DFT results

Formula & Case & Theory & Remark & Result \\
\hline
4H-SiC & point defect Pt(Si), at the h site of Si, total magnetic moment 1 μ_B for q = +1 and 2 μ_B for q = 0 & HSE06 + one-dimensional multiphonon theory & the spin is unsure; from an extrapolated curve; other routes probably dominate; such values missed their lab check badly, and real capture can be far faster & direct multiphonon hole capture cross-section at room temperature, charge state 0 6.4e-19 cm²; direct multiphonon hole capture cross-section at 150 K, charge state 0 5.6e-19 cm²; direct multiphonon hole capture cross-section at 450 K, charge state 0 1.1e-18 cm²; C_p (300 K, direct multiphonon capture, defect charge q = 0 before capture) 5.8e-12 cm³/s; thermal activation energy of σ_p near 300 K, hole capture by the defect in charge state 0 0.02 eV \\
uncovered (110) face of molybdenum & Hf atom (bonded to 4 N, and to Mo of the surface) of intact adsorbed Hf(NMe2)4, adsorbed at an areal density of 0.89/nm² & RPBE ΔSCF on r²SCAN+rVV10 geometries & not checked against measurements; less sure for a transition metal in a compound & core-level Hf 4f7/2 binding-energy shift (relative to Hf bonded to 4 N in gaseous Hf(NMe2)4, after adding the adsorbate-free surface's work function) -0.55 eV \\
one Sc atom on free-standing monolayer h-BN with a 21.8° tilt boundary of pentagons and heptagons, with B-B bonds & where it lands from below & r²SCAN+rVV10 & - & Bader charge on the Sc atom 0.97 e; m_Hirshfeld(Sc) 0.89 Bohr magnetons; spin moment of the whole cell (N↑ − N↓) 1 Bohr magnetons; nearest-neighbour Sc–B distance 2.24 Å; nearest-neighbour Sc–N distance 2.46 Å \\
uncovered (0001) face of ruthenium & band of the C-H stretch of CH2 bonded to C and three Ru (the higher in wavenumber of 2 such; one mode per cell) at the reacting site before the step Et* + H* → C2H6 (earlier: C2H6 dissociates at a bond to H), cell covering 1.0 square nanometres & r²SCAN+rVV10 & - & mean length of the bonds involved in the stretch 1.153 Å; Cartesian IFC between the bonded atoms in the bond direction 17.2 eV/Å² \\
baddeleyite-type HfO2 & (F(O)–Si(Hf)) defect complex, q = +1, 3-coordinate O site, point group C1 & RPBE at r²SCAN's lattice & - & mean separation of the defect's silicon atom from 2 neighbouring oxygen atoms 1.733 Å; length of the shortest F–Hf bond at the defect center 2.151 Å \\
an extra Bi atom in organosilicate glass (SiCOH) with one methyl group to each Si & charge 0, mean over cells & r²SCAN & not checked against measurements; the glass is a bond-switching model & energy barrier to migrate 10 Å from the most stable site 1.49 eV \\
otherwise clean GaAs(111)A-2×2 & reaction H* → H(g) (desorption of a radical) at a surface Ga atom, a neighbouring As bears nothing, 1.66 nm² cell & r²SCAN+rVV10 & - & length of the Ga-H bond before it breaks 1.56 Å \\
amorphous Ga2O3 & O vacancy holding one H (charge 0; as H on metal; the missing O was bonded to 3 Ga; nearest metals Ga at 1.8 Å, Ga at 1.8 Å, Ga at 2.5 Å, Ga at 3.1 Å and Ga at 3.4 Å) & HSE06 on r²SCAN geometries & not checked against measurements; a learned potential made the glass; this form is never the stable one in HSE06 & RMS field spread σ_B of the whole In, Ga and H EPR hyperfine pattern about its center of gravity 110.2 mT; overall ESR hyperfine broadening from In, Ga and H nuclei (standard deviation σ, single dominant nucleus excluded) 14.4 mT; PR_spin (fraction of cell, ≈180 atoms) 0.029 \\